Calculated properties

Task: estimate the r2SCAN+rVV10 result for MoCl5 adsorbed on a full inhibitor layer of aniline (bound by aniline + OH* → C6H6N* + H2O; 4.2 per nm²), less one molecule per cell, on amorphous HfO₂ film surface with an areal OH density of 6.7/nm² (1.19 nm² cell) (remark: one patch of a glass that a learned potential made).
Answer: closest approach of the molecule's Cl to any surface Hf atom 2.66 Å, closest approach of the molecule's Mo to any surface O atom 2.14 Å, precursor Mo height relative to the top of the undisturbed layer (highest heavy atom) -3.7 Å and sum of the Bader net atomic charges over the adsorbed molecule -0.93 e